## Mg2SeTe (P4/mmm)
LAK results
theoretical Eg^dir: 1.549 eV

## antiperovskite Co3InN
BEEF-vdW results
E_f: 0.02 eV per atom

## Ta6O (tantalum oxide) (C2/m, monoclinic), under an applied pressure of 20 GPa
r²SCAN+SOC results
mean density of states in a window of roughly ±0.2 eV centred on EF: 0.468 states/eV per atom

## Ti4Ni3PtGe4 (P-43m)
DFT (r2SCAN) results
directionally averaged hole effective mass (harmonic mean): 0.739 m0
Voigt–Reuss–Hill shear modulus: 84.03 GPa
modulus of elasticity (Hill average): 214.6 GPa
highest Γ-point phonon frequency of the simulation cell: 314.1 cm-1
mixing enthalpy with respect to F-43m TiPtGe and F-43m TiNiGe: 19.01 meV per atom
isotropic Poisson ratio (VRH): 0.277

## CaCdBr2 (R-3m)
r²SCAN+rVV10+SOC results
E_f: -1.63 eV per atom

## LaY3In4O12 (lanthanum yttrium indium oxide) (Pm, monoclinic)
DFT (r2SCAN) results
E_f: -2.81 eV per atom

## PbMg4TeS2Se2 (Cm, monoclinic)
DFT (PBEsol) results
static dielectric constant: 25.2

## Li-Hf-Pt-In compound LiHfPtIn (F-43m, cubic)
hybrid DFT (HSE06) results
C44: 110.7 GPa
isotropic Poisson ratio (VRH): 0.263
polycrystalline longitudinal sound velocity: 4.471 km s⁻¹
shear sound speed (polycrystalline): 2.535 km s⁻¹
ΘD (elastic): 327.8 K